Calculated properties

Q: What does HSE06-D3(BJ) on r2SCAN+rVV10 geometries give for a bilayer of α-In2Se3-type In2S3 (fourfold side up) on α-In2Se3-type In2S3 (fourfold side down) midway between AbBcA BaCcB and AbBcA CbAaC stacking (with -4% biaxial strain applied, stacking notation starts at the bottom, capitals mark anions) (remark: not checked against measurements; a layer's own planes slip at some shifts, so it may keep its form only by symmetry; sensitive to the layer spacing, which this method didn't relax)?
A: The energy relative to AbBcA BaCcB stacking is 24.18 meV per unit cell.